| compound | space group | theory | energy of mixing from InGa2N3 and InAl2N3 in the Pmn21 structure [meV/atom] |
|---|---|---|---|
| In2AlGa3N6 | Pm | HSE06 | -3.024 |